DFT results

DFT-LDA predicts that P4Te3 [R-3m] (remark: doubtful) has a density of states within about 0.2 eV of the Fermi level of 0.155 states/eV per atom.
r²SCAN predicts that Nb2WC3 [P-3m1] (10 GPa) has a density of states within about 0.2 eV of the Fermi level of 0.384 states/eV per atom.
LDA (VWN) gives ReCrSr2O6 [Fm-3m] (ε_biax = +2.4% in the (110) plane) (remark: doubtful) a density of states within about 0.2 eV of the Fermi level of 0.552 states/eV per atom.
GGA-PBEsol gives W3GeSi5 [Fmm2] (remark: doubtful: the average over energy may be far from the value at the Fermi level itself, and can even change the other way) a density of states within about 0.2 eV of the Fermi level of 0.097 states/eV per atom.
PW91 gives MoNbN2 [P-6m2] a density of states within about 0.2 eV of the Fermi level of 0.479 states/eV per atom, a mean Fermi velocity of 3.724 10⁵ m/s, a shear modulus (Hill average) of 142.6 GPa, a Young's modulus (Hill average) of 373.2 GPa, an elastic constant C11 of 563.6 GPa and an elastic constant C12 of 216.0 GPa.
r²SCAN gives AuAgO [P4/mmm] (2.5 GPa) a density of states within about 0.2 eV of the Fermi level of 0.220 states/eV per atom and a mean Fermi velocity of 7.699 10⁵ m/s.
r²SCAN predicts that C15 Al2Sr has a density of states within about 0.2 eV of the Fermi level of 0.441 states/eV per atom.
revPBE predicts that TiVCo2 [Pmm2] has a density of states within about 0.2 eV of the Fermi level of 1.238 states/eV per atom and a mean Fermi velocity of 2.314 10⁵ m/s.
GGA-PBEsol gives VTiTa2C4 [Pmmm] (ε_biax = +1.6% in the (010) plane, all other strains zero) a density of states within about 0.2 eV of the Fermi level of 0.387 states/eV per atom, an energy relative to the unstrained cell of 12.52 meV/atom and a mean in-plane stress, positive in tension of 12.12 GPa.
GGA-PBE predicts that Al3Ag2Ni [P4/mmm] has a density of states within about 0.2 eV of the Fermi level of 0.291 states/eV per atom.
TPSS predicts that Sr2TiZnO6 [P4/mmm] has a density of states within about 0.2 eV of the Fermi level of 0.685 states/eV per atom.
rVV10 gives Zr3Ag4Ge2 [P-62m] (-3% biaxial strain in the (0001) plane) a density of states within about 0.2 eV of the Fermi level of 0.388 states/eV per atom.
GGA-PBE gives In4O4TeSe [Cmmm] a density of states within about 0.2 eV of the Fermi level of 0.215 states/eV per atom.
GGA-PBE gives Fe3TiB4 [Pm] (at the lattice parameters of MnFe3B4) a density of states within about 0.2 eV of the Fermi level of 0.605 states/eV per atom, a spin polarisation near the Fermi level of 7.17 % and a largest spin moment on one atom of 1.077 μB.
GGA-PBE gives TiZrN2 [P4/mmm] (ε_biax = -2.4% in the (001) plane) a density of states within about 0.2 eV of the Fermi level of 0.413 states/eV per atom, a mean Fermi velocity of 7.145 10⁵ m/s, an energy relative to the unstrained cell of 25.03 meV/atom and a mean in-plane stress, positive in tension of -16.03 GPa.
DFT-LDA gives VNbP2 [Imm2] (ε_biax = -4.5% in the (001) plane, all other strains zero) a density of states within about 0.2 eV of the Fermi level of 0.275 states/eV per atom and a mean Fermi velocity of 2.833 10⁵ m/s.
MS2 predicts that VTaS8 [P422] has a density of states within about 0.2 eV of the Fermi level of 0.307 states/eV per atom.
RPBE predicts that Cu3Rh [R-3m] has a density of states within about 0.2 eV of the Fermi level of 0.710 states/eV per atom and a mean Fermi velocity of 4.134 10⁵ m/s.
DFT-LDA predicts that NbZrSr2O6 [I4/m] (ε_biax = -2.4% in the (100) plane) has a density of states within about 0.2 eV of the Fermi level of 0.213 states/eV per atom, an energy relative to the unstrained cell of 17.11 meV/atom and a mean in-plane stress, positive in tension of -9.121 GPa.
GGA-PBEsol predicts that hcp Zn has a density of states within about 0.2 eV of the Fermi level of 0.184 states/eV per atom, a mean Fermi velocity of 14.35 10⁵ m/s and a melting point of 686.3 K. Experiment gives it a melting point of 419 °C, or 692 K (hexagonal).
GGA-PBE predicts that LaAlGa2S6 [P4/mmm] has a density of states within about 0.2 eV of the Fermi level of 0.638 states/eV per atom.
r²SCAN predicts that PtPdSeTe [Pmm2] (at the lattice parameters of PdPtSTe) has a density of states within about 0.2 eV of the Fermi level of 0.102 states/eV per atom.
r²SCAN predicts that NbWS3Te [P3m1] has a density of states within about 0.2 eV of the Fermi level of 0.458 states/eV per atom.
DFT-LDA predicts that BiI [Fm-3m] has a density of states within about 0.2 eV of the Fermi level of 0.779 states/eV per atom, a mean Fermi velocity of 11.19 10⁵ m/s and an energy relative to the C2/m structure of 510.8 meV/atom.